First-principles data

At the HSE06 level, a (101) slab of SrCuF$_{4}$ (I4/mcm) (outermost layer F, subsurface Sr, from the bulk band edges) shows an electron affinity of 1.95 eV. At the r²SCAN level, a (100) slab of Ca$_{3}$Al$_{2}$N$_{4}$ (C2/c) (outermost layer a half layer of Ca, subsurface CaN, from the bulk band edges) shows an electron affinity of -0.81 eV. At the r²SCAN level, the (010) surface of TiO(SO4) (C2/c) (ending in 2 O over 2 O and Ti, from the bulk band edges) shows an electron affinity of 5.41 eV. According to HSE06, a (21-30) slab of LaInO$_{3}$ (P6$_{3}$cm) (outermost layer In$_{0.5}$O (out of LaInO$_{3}$), subsurface a half layer of O, LaIn$_{0.5}$O (out of LaInO), a half layer of O and LaInO$_{3}$, from the bulk band edges) has an electron affinity of 2.73 eV. According to HSE06, the (001) surface of InSb(P2O7)2 (Pna21) (ending in O over O and O, from the bulk band edges) has an electron affinity of 5.92 eV. At the r²SCAN level, a (20-1) slab of ordered CuInSe$_{0.5}$S$_{1.5}$ (C2) (outermost layer S, subsurface In, from the bulk band edges) shows an electron affinity of 5.06 eV. According to HSE06, a (011) slab of BeGeAsP (I2$_{1}$2$_{1}$2$_{1}$) (outermost layer a half layer of As, subsurface Be, from the bulk band edges) has an electron affinity of 3.54 eV. According to r²SCAN+rVV10, the (001) surface of Rb2Pd3Se4 (Fddd) (ending in Rb over 2 Se, from the bulk band edges) has an electron affinity of 2.71 eV.